Calculated properties

gas-phase ligand metathesis of allyldicarbonyl(cyclopentadienyl)molybdenum with SiH₂Cl₂ giving dicarbonyl(cyclopentadienyl)hydridomolybdenum and SiHCl₂CH₂CHCH₂ by PBE0-D3(BJ)//ωB97X-D3(BJ) (remark: not checked against measurements) -> reaction enthalpy ΔHr (298 K) 133.6 kJ/mol
gas-phase reaction Hf(MeCp)2(CH3)2 + Si(O)(OSiH3)2 → Hf(OSi(OSiH3)2(cyclo[C(CH3)CHCHCHCH]))(MeCp)(CH3)2, second reactant: a molecular model of a silanone, which is an Si=O; surface modeled: silica by ωB97M-V//ωB97X-D3(BJ) (remark: not checked against measurements) -> reaction enthalpy ΔHr (298 K) -222.5 kJ/mol, ΔG_rxn (100 °C, 1 bar) -156.8 kJ/mol, ΔG_rxn (200 °C, 1 bar) -138.0 kJ/mol, ΔG_rxn (300 °C, 1 bar) -119.3 kJ/mol, ΔG_rxn (400 °C, 1 bar) -100.7 kJ/mol
gas-phase reaction PtF₆ + CH₃SH → Pt(CH₃S)F₅ + HF by r2SCAN-D4//ωB97X-D3(BJ) (remark: the same calculation in ωB97M-V missed its lab check on transition metals' reaction enthalpies; a species has a lower, rearranged form; strong spin-orbit coupling is left out; a species is a high-lying triplet, not what would really form) -> reaction enthalpy ΔHr (298 K) -221.2 kJ/mol
the gas-phase ligand exchange TiF4 + In(CH3)3 → Ti(CH3)F3 + In(CH3)2F by r2SCAN-D4//ωB97X-D3(BJ) (remark: not checked against measurements) -> reaction enthalpy ΔHr (298 K) 69.6 kJ/mol
gas-phase ligand exchange Co(acac)2 + AlH(CH3)2 → CoH(acac) + Al(acac)(CH3)2, acac: acetylacetonate by PBE0-D3(BJ)//ωB97X-D3(BJ) (remark: not checked against measurements) -> reaction enthalpy ΔHr (298 K) -68.2 kJ/mol
gas-phase oxidative addition Ir(MeCp) + HBr → IrH(MeCp)Br by CCSD(T)//ωB97X-D3(BJ) (remark: the same calculation in ωB97M-V missed its lab check on transition metals' reaction enthalpies; strong spin-orbit coupling is left out) -> reaction enthalpy ΔHr (298 K) -383.6 kJ/mol
the gas-phase ligand exchange Hf(N(CH3)2)4 + BCl3 → Hf(N(CH3)2)3Cl + BCl2N(CH3)2 by PBE0-D3(BJ)//ωB97X-D3(BJ) (remark: not checked against measurements) -> reaction enthalpy ΔHr (298 K) -183.0 kJ/mol
gas-phase reaction SiH₂I₂ + HBr → SiHBrI₂ + H₂ by CCSD(T)//ωB97X-D3(BJ) -> reaction enthalpy ΔHr (298 K) -71.5 kJ/mol
gas-phase reaction ScCl₂F + HF → ScClF₂ + HCl by CCSD(T)//ωB97X-D3(BJ) (remark: the same calculation in ωB97M-V missed its lab check on transition metals' reaction enthalpies) -> reaction enthalpy ΔHr (298 K) -13.6 kJ/mol
the gas-phase oxidative addition Pt(CH3)2(CO)2 + SiH2Cl2 → Pt(SiH2Cl)(CH3)2Cl(CO)2 by ωB97M-V//ωB97X-D3(BJ) (remark: this method missed its lab check on transition metals' reaction enthalpies; the path may end in a higher isomer of the product) -> reaction enthalpy ΔHr (298 K) 47.8 kJ/mol, ΔG_rxn (100 °C, 1 bar) 113.8 kJ/mol, ΔG_rxn (200 °C, 1 bar) 132.0 kJ/mol, ΔG_rxn (300 °C, 1 bar) 150.0 kJ/mol, ΔG_rxn (400 °C, 1 bar) 168.0 kJ/mol
gas-phase reaction MoO₂Cl₂ + CH₃CH₂OH → MoO₂(CH₃CH₂O)Cl + HCl by r2SCAN-D4//ωB97X-D3(BJ) (remark: the same calculation in ωB97M-V missed its lab check on transition metals' reaction enthalpies) -> reaction enthalpy ΔHr (298 K) -2.4 kJ/mol
the gas-phase abstraction IrCl(CO)3 + SiH3 → Ir(CO)3 + SiH3Cl by ωB97M-V//ωB97X-D3(BJ) (remark: this method missed its lab check on transition metals' reaction enthalpies; strong spin-orbit coupling is left out) -> reaction enthalpy ΔHr (298 K) -70.5 kJ/mol, ΔG_rxn (100 °C, 1 bar) -73.9 kJ/mol, ΔG_rxn (200 °C, 1 bar) -75.0 kJ/mol, ΔG_rxn (300 °C, 1 bar) -76.1 kJ/mol, ΔG_rxn (400 °C, 1 bar) -77.1 kJ/mol
protonolysis channel of the gas-phase HfI₄ + CH₃CH(CH₃)OH reaction leading to Hf(CH₃CH(CH₃)O)I3 + HI by r2SCAN-D4//ωB97X-D3(BJ) (remark: the same calculation in ωB97M-V missed its lab check on transition metals' reaction enthalpies) -> reaction enthalpy ΔHr (298 K) -31.8 kJ/mol
gas-phase reaction B(CH₃)₃ + CH₃SH → B(CH₃)₂(SCH₃) + CH₄ by ωB97M-V//ωB97X-D3(BJ) -> reaction enthalpy ΔHr (298 K) -87.2 kJ/mol, ΔG_rxn (100 °C, 1 bar) -77.3 kJ/mol, ΔG_rxn (200 °C, 1 bar) -75.0 kJ/mol, ΔG_rxn (300 °C, 1 bar) -72.8 kJ/mol, ΔG_rxn (400 °C, 1 bar) -70.6 kJ/mol
the gas-phase abstraction W((CH3)3CN)2(N(CH3)2)2 + CH3 → W(CH3C(CH2)(CH3)N)((CH3)3CN)(N(CH3)2)2 + CH4 by PBE0-D3(BJ)//ωB97X-D3(BJ) (remark: the same calculation in ωB97M-V missed its lab check on transition metals' reaction enthalpies) -> reaction enthalpy ΔHr (298 K) -11.4 kJ/mol
gas-phase oxygen transfer Cu(hfac) + N2O → CuO(hfac) + N2, hfac: hexafluoroacetylacetonate by ωB97M-V//ωB97X-D3(BJ) (remark: this method missed its lab check on transition metals' reaction enthalpies) -> reaction enthalpy ΔHr (298 K) -36.2 kJ/mol, ΔG_rxn (100 °C, 1 bar) -38.8 kJ/mol, ΔG_rxn (200 °C, 1 bar) -39.2 kJ/mol, ΔG_rxn (300 °C, 1 bar) -39.7 kJ/mol, ΔG_rxn (400 °C, 1 bar) -40.2 kJ/mol